We ran r2SCAN+rVV10 on the reaction Mo(cht)(CO)3 → Mo(cht)(CO)2* + CO* (Mo(cht)(CO)3 = tricarbonyl(cycloheptatriene)molybdenum) on clean TiN(100) (1.16 nm² cell) and found that its Bader charge of the reacting Mo atom at the transition state is 1.32 e and its Bader charge of the reacting C atom at the transition state is 0.67 e.

When the reaction MoF6 → MoF5* + F* (dissociative adsorption) on clean Rh(111) (0.99 nm² cell) is calculated with r2SCAN+rVV10 (remark: r2SCAN+rVV10's magnetism here may be an artefact), the Bader charge of the reacting Mo atom at the transition state is 2.51 e and the Bader charge of the reacting F atom at the transition state is -0.65 e.

We ran r2SCAN+rVV10 on the reaction MoO2Cl* + H2 → MoHOCl(OH)* on AlN(0001) with 0.75 ML NH2 and 0.25 ML NH3 on the surface Al atoms, after the reaction N-H* + MoO2Cl2 → N-MoO2Cl* + HCl (1.00 nm² cell) (remark: the polar slab has an unscreened field; the precursor's own reaction is doubtful; the reference surface relaxed to a lower form) and found that its Bader charge of the reacting Mo atom at the transition state is 2.39 e and its Bader charge of the reacting O atom at the transition state is -1.07 e.

We ran r2SCAN+rVV10 on the reaction [C5H13O2Si]* + Hf(NMe2)4 → NMe2* + [C5H13O2Si]Hf(NMe2)3* (Hf(NMe2)4 = tetrakis(dimethylamido)hafnium) at a full inhibitor layer of trimethoxy(propyl)silane (bound by Si(nPr)(OMe)3 → SiC5H13O2* + CH2O* + ½ H2; 2.0 per nm²) on clean Mo(110) (1.54 nm² cell) (remark: an unconfirmed saddle) and found that its Bader charge of the reacting Mo atom at the transition state is 0.26 e, its Bader charge of the reacting O atom at the transition state is -1.24 e, its Bader charge of the reacting Hf atom at the transition state is 2.48 e and its Bader charge of the reacting N atom at the transition state is -1.17 e.

When the reaction O-H* + MoCl5 → O-MoCl4* + HCl at a full inhibitor layer of acetylacetone (enol) (bound by Hacac + OH* → C5H7O2* + H2O; 2.0 per nm²), less one molecule per cell, on amorphous TiO2 with 4.1 OH/nm² (1.46 nm² cell) is calculated with r2SCAN+rVV10 (remark: one patch of a glass that a learned potential made), the Bader charge of the reacting Mo atom at the transition state is 2.24 e and the Bader charge of the reacting Cl atom at the transition state is -0.42 e.

When the reaction MoOCl3* + H2 → MoHOCl2* + HCl on methyl-modified amorphous SiO2 (SiOCH surrogate, 2.8 Si-CH3 and 1.4 OH groups/nm²) with O-H* converted to O-MoOCl3* by MoOCl4 through HCl elimination (1.45 nm² cell) is calculated with r2SCAN+rVV10 (remark: one patch of a glass that a learned potential made; the reference surface relaxed to a lower form; the slab may have a lower form), the Bader charge of the reacting Mo atom at the transition state is 2.51 e and the Bader charge of the reacting Cl atom at the transition state is -0.57 e.

We ran r2SCAN+rVV10 on the reaction MoCl5 → MoCl4* + Cl* at a full inhibitor layer of benzotriazole (bound by benzotriazole → C6H5N3*; 2.0 per nm²), less one molecule per cell, on bare W(110) (1.48 nm² cell) and found that its Bader charge of the reacting Mo atom at the transition state is 1.03 e and its Bader charge of the reacting Cl atom at the transition state is -0.61 e.

We ran r2SCAN+rVV10 on the etch step HF(g) → F (on 1 Mo) + H (on 2 Mo) (HF splitting its H-F bond, starting over Mo and S) on monolayer MoS2, with one top S in 16 missing (1.40 nm² cell) (remark: charges from the smooth valence density) and found that its Bader charge of the reacting Mo atom at the transition state is 1.31 e, its Bader charge of the reacting S atom at the transition state is -0.65 e, its Bader charge of the reacting F atom at the transition state is -0.69 e and its Bader charge of the reacting H atom at the transition state is 0.20 e.